DFT results

According to DD-PBE0 on HSE06 geometries, Ti on Si's site next to interstitial H in β-Si3N4 [P63/m] (charge 0, spin 1/2, about Cs symmetry, nucleus: Si with 4 N at 1.67 to 1.74 Å, 3.2 Å from the atom with the most spin) has a net spin on the atom (in its Voronoi cell) of 0.007 electrons.
According to r2SCAN meta-GGA, Pt on Zr's site in monoclinic ZrO2 [P21/c] (charge 0, atom: O with 3 Zr at 2.07 to 2.13 Å, 2.9 Å from the defect) has a Bader charge of O (ground state) of -1.29 e and a change in the Bader charge of O (from the perfect crystal) of 0.07 e.
At the r2SCAN meta-GGA level, a Mo_Si center in diamond cubic Si (net spin 2 μB at charge 0 and 1 μB at charge -1) (remark: one charge would lose its carrier to a band) shows a mass-weighted displacement ΔQ between the charge states (0/-1) of 0.59 amu^½ Å and a largest displacement of an atom between the charge states (0/-1) of 0.04 Å.
At the DFT (PBEsol) level, wurtzite-type Al0.67Sc0.33N with lanthanum substituted on 16.7% of the cation sites ((0001) film at -2% biaxial strain, one quasi-random Al24Sc16La8N48 cell) (remark: not checked against measurements) shows a lattice constant a of 3.351 Å and a lattice constant c of 5.267 Å.
At the PBE0-D3(BJ) level, the gas-phase reaction Pt(acac)2 + H2 → PtH(acac) + Hacac (acac: acetylacetonato) shows a magnitude of the transition state's imaginary frequency of 381 cm-1, a H-H distance in the transition state (breaking bond) of 0.788 Å, a Pt-O distance in the transition state (breaking bond) of 2.400 Å, a O-H distance in the transition state (forming bond) of 2.147 Å and a Pt-H distance in the transition state (forming bond) of 1.934 Å.
According to PBE0-D3(BJ)//ωB97X-D3(BJ), the CFCl + H⁺ + 2e⁻ channel in the electron ionization of gas-phase CHFCl (remark: not checked against measurements) has a thermochemical threshold energy at 0 K of 17.02 eV.
According to r2SCAN on r2SCAN+rVV10 geometries, an F atom (in F4S, which has no bond to the surface; bonded to S; accepting an H bond from O; one of 2 alike) of reacted SF6 (split into F4S (with no bond to the surface) and 2 × F (on Ti)) on TiN(111), with a full layer of O in the places of the next N, and H on one O in three (coverage 1.08 per nm²) (remark: an idealized termination; other products may be lower) has a Bader charge of F (ground state) of -0.65 e and a range of the initial-state F 1s shifts over the like atoms (highest less lowest) of 0.66 eV.
According to r2SCAN ΔSCF on HSE06 geometries, an O atom (bonded to 3 Al at 1.82 to 1.96 Å; 4.5 Å from the defect's centre; 5.3 Å into the amorphous Al2O3 from the interface) at an O vacancy (charge 0; 5.1 Å into the amorphous Al2O3 from the interface) in a stack of amorphous InGaZn4O7 capped with amorphous Al2O3 (remark: atoms' shifts narrowly missed their lab check; one small model of the interface; includes this model's interface dipole) has a core-level O 1s binding-energy shift (relative to the mean line inside the amorphous InGaZn4O7 without the defect) of 0.52 eV.